At the DFT-PBEsol level, gallium incorporated on the aluminum sublattice in TiAlN2 (I-42d, no. 122) (1 in 8) shows a substitution energy of 1.92 eV.